Computed values

When the band of the O-H stretch of OH bonded to Si (one mode per cell) at the reacting site after the step Hf-O-H* + ZnEt2 → Hf-O-ZnEt* + C2H6 (earlier: HfCl4 binds at O-H and loses Cl as HCl, then H2O replaces the grafted group's Cl with OH, releasing HCl (three times)) on α-cristobalite SiO$_2$(101) surface with 4.9 single silanol groups per nm² (1.6 nm² per periodic cell) is calculated with r2SCAN+rVV10 (remark: not checked against measurements; the product may have lower forms), the out-of-plane IR intensity per cell is 14 km/mol.
We ran rev-vdW-DF2 on the band of the Ge-Si stretch of SiH2 bonded to Cl and Ge (one mode per cell) at the reacting site after the step SiH2Cl2(g) → SiH2Cl* + Cl* (at two bonded surface atoms (bare Ge and bare Ge)) on H/Si(110) (H-capped everywhere but the reacting site) (1.3 nm² per periodic cell) (remark: not checked against measurements; the product may have lower forms; less sure, as it couples to atoms that were held) and found that its out-of-plane IR intensity per cell is 0.0 km/mol.
When the band of the antisymmetric Mo-Cl stretch of Cl bonded to Mo (mixed with the skeletal bend at Mo bonded to four Cl and N; one mode per cell) at the reacting site before the step N-MoCl4* + NH3 → N-MoCl3(NH2)* + HCl (earlier: MoCl5 binds at N-H and loses Cl as HCl; one surface proton had also moved) on β-Si3N4(0001) with 6.0 NH2 and 6.0 NH per nm² (1.5 nm² cell) is calculated with rev-vdW-DF2 (remark: not checked against measurements; less sure, as it couples to atoms that were held), the out-of-plane IR intensity per cell is 0.6 km/mol.